First-principles data

When an isolated slab with 8 metal-atom layers built from bulk Fm-3m HfO2 in the (110) orientation (36 Å² surface cell, 3 H2O added to each of the top and bottom faces) is calculated with r2SCAN+rVV10 (remark: not checked against measurements; the film left that phase as it relaxed, and what it became depends on the search; some molecules are loosely bound and turn easily; sensitive to the arrangement of H), the average bond length in cation layer 7 from the surface with the higher vacuum level is 2.117 Å and the average bond length in cation layer 8 from the surface with the higher vacuum level is 2.119 Å.
When one Ti atom on a suspended graphene membrane with two adjacent carbon atoms missing (landing site, 70 atoms in the sheet supercell) is calculated with r2SCAN+rVV10, the work function Φ from the vacuum level on the atom's side is 3.89 eV.
We ran LC-ωPBE-D3(BJ)/SMD//B3LYP-D4 on the aqueous reaction with reactants H2O and GeH3(GeH3) and products H2 and GeH2(OH)(GeH3) (un-ionized molecules at 1 M in pure water, without explicit solvation) (remark: checked against only a few measurements) and found that its reaction Gibbs energy Δ_rG at 25 °C is 8.1 kJ mol⁻¹.
When Na on Zr's site in HfZrO4 (Cmmm) (in the growth that favours it most, with chemical potentials relative to the elements of -2.29 eV for Na and -9.04 eV for Zr) is calculated with r2SCAN with HSE06 band edges (remark: the host itself is unstable; the chemical potentials are unsure; not checked against measurements), the E_form at the VBM (q = -1) is 6.80 eV, the E_form at the VBM (q = -3) is 8.35 eV and the formation energy with the Fermi level at midgap is 0.41 eV.